Compound  Symmetry  Theory  Remark  Energy of mixing from Pb2MgGeS4 and Pb2MgGeSe4 in the Pmm2 structure [meV/atom]
Pb2MgGeSe2S2  C2  PET-OMat-S (machine-learned potential)  doubtful: the cell and its end members may not have kept one structure  5.896